Computed values

* Li3NiCoMnO6 [No. 5]: RPBE atomic volume 8.9 Å3/atom